Simulation summary

An O atom (bonded to 2 In and 1 Ga; 3.98 Å from the defect) at an O vacancy holding two H (charge +2; as one H on metal and a hydroxyl; the missing O was bonded to 2 Ga and 1 Zn; nearest metals Ga at 2.0 Å, Zn at 2.1 Å, Ga at 2.5 Å, Ga at 3.1 Å and In at 3.4 Å) in amorphous InGaZnO4 was studied in LAK on r2SCAN geometries (remark: such values missed their lab check; a learned potential made the glass), where its quadrupole coupling C_Q of ¹⁷O equals 3.73 MHz.